TASK predicts that interstitial H near SiO2 on the (0001)/(000-1) faces of 4H-SiC, model 3 (2.3 Å into the 4H-SiC from interface 2, the C face, (000-1), of 4H-SiC against SiO2, bonded to 1 C at charge +1, bonded to 3 Si at charge -1) (remark: one site in one model; a metastable level in HSE06; the same calculation in HSE06 missed its lab check) has a transition level above valence band of 4H-SiC (+1/0) of 2.57 eV.